{"formula": "hafnium tantalum germanide (Hf2TaGe2)", "sg": "P4/mbm", "xc": "the Boltzmann equation for a metal (on r2SCAN's electron-phonon coupling, with PBEsol's spin-orbit correction)", "r2SCAN electron mean free path at 300 K, including any spin-orbit correction [nm]": 10.0, "phonon-limited electrical resistivity at 300 K [μΩ-cm]": 22.03, "line resistivity at 8 nm linewidth and 300 K (square cross-section, r2SCAN with any spin-orbit coupling correction) [μΩ-cm]": 50.3, "r2SCAN Drude scattering time τ of electrons at 300 K, including any SOC correction [fs]": 18.2, "resistivity anisotropy ρ_max/ρ_min (r2SCAN, with any spin-orbit correction)": 1.17, "ρph(300 K) along the best-conducting direction (r2SCAN, SOC-corrected where applicable) [μΩ-cm]": 20.98}